First-principles data

Crystal, Functional, Remark, Minimum energy thermochemically required for the reaction at 0 K [eV]
gas-phase dissociative electron attachment e⁻ + ZnCl2(NHMe2) → ZnCl2⁻ + HNMe2, B2GP-PLYP-D3(BJ)//ωB97X-D3(BJ), not checked against measurements, 0.02